DFT results

PBEsol predicts that a neutral Ga monovacancy (site 5 of 6) in ordered In0.25Ga0.75As0.125Sb0.875 in Cm (simulation box of 48 atoms) (remark: doubtful: the moment doesn't fit the electron count, so bands are partly filled on this k-mesh) has a cell spin magnetic moment of 0.778 μ_B and a maximum atom-resolved spin moment of 0.083 μ_B.
r2SCAN+rVV10 gives substitutional Ru on the Mg site (4-fold site) in Mg3BN3 in P6_3/mmc (1 of 18 replaced) a cell spin magnetic moment of 4 μ_B and a maximum atom-resolved spin moment of 2.343 μ_B.
r2SCAN+rVV10 predicts that substitutional Sb on the Ru site in hexagonal perovskite NaBa3Ru2O9 (1 of 4 replaced) (remark: not the ground state) has a cell spin magnetic moment of 7 μ_B and a maximum atom-resolved spin moment of 1.301 μ_B.
PBEsol gives Ge substituting for B in LiBC4N4 in P-43m (1 in 4) a cell spin magnetic moment of 1 μ_B and a maximum atom-resolved spin moment of 0.040 μ_B.
MS1 gives the neutral Hf self-interstitial in Li2CaHfF8 in I-4 (simulation box of 24 atoms) a cell spin magnetic moment of 2 μ_B.
PBEsol+SOC gives substitutional Ag on the Ca site in CaLa2RuO6 in P2_1/c (1 of 4 replaced) (remark: doubtful: the moment doesn't fit the electron count, so bands are partly filled on this k-mesh) a cell spin magnetic moment of 8.881 μ_B, a maximum atom-resolved spin moment of 1.602 μ_B and a maximum on-site orbital magnetic moment (absolute value) of 0.076 μ_B.
LDA predicts that substitutional Cr on the Zn site in cubic ZnS (1 of 16 replaced) has a cell spin magnetic moment of 4 μ_B and a maximum atom-resolved spin moment of 3.686 μ_B.
SOGGA predicts that neutral antisite Li on the Zr sublattice in Rb2Li2ZrTe4 in C2 (simulation box of 36 atoms) (remark: doubtful: the moment doesn't fit the electron count, so bands are partly filled on this k-mesh) has a cell spin magnetic moment of 0.751 μ_B and a maximum atom-resolved spin moment of 0.104 μ_B.
r2SCAN predicts that substitutional Ni on the Te site in TeO2 in P2_12_12_1 (25% Ni doping) has a cell spin magnetic moment of 2 μ_B and a maximum atom-resolved spin moment of 1.657 μ_B.
PBEsol gives substitutional P on the Te site in Cd4MnSe4Te in I-4 (1 of 4 replaced) a cell spin magnetic moment of 19 μ_B and a maximum atom-resolved spin moment of 4.113 μ_B.
LDA gives substitutional B on the Ge site in Sr2GeO4 in P2_1/c (1 of 4 replaced) a cell spin magnetic moment of 1 μ_B and a maximum atom-resolved spin moment of 0.574 μ_B.
r2SCAN predicts that substitutional Si on the In site in InNbO4 in Pnc2 (1 of 4 replaced) has a cell spin magnetic moment of 1 μ_B and a maximum atom-resolved spin moment of 0.417 μ_B.
rev-vdW-DF2+U gives a neutral Li interstitial in ScCr2AlO6 in R3 (40-atom cell) a cell spin magnetic moment of 23.01 μ_B and a maximum atom-resolved spin moment of 2.966 μ_B.
r2SCAN+rVV10 predicts that substitutional Cl on the F site in TlMnAlF6 in P312 (1 of 18 replaced) has a cell spin magnetic moment of 15 μ_B and a maximum atom-resolved spin moment of 4.417 μ_B.
r2SCAN gives substitutional In on the Cu site in tetragonal spinel GeCu2O4 (1 of 8 replaced) (remark: doubtful: the moment doesn't fit the electron count, so bands are partly filled on this k-mesh) a cell spin magnetic moment of 0.632 μ_B and a maximum atom-resolved spin moment of 0.691 μ_B.
r2SCAN gives substitutional Zn on the Al site in MnFe2Al in I4/mmm (1 of 8 replaced) (remark: doubtful: the moment doesn't fit the electron count, so bands are partly filled on this k-mesh) a cell spin magnetic moment of 19.81 μ_B and a maximum atom-resolved spin moment of 3.376 μ_B.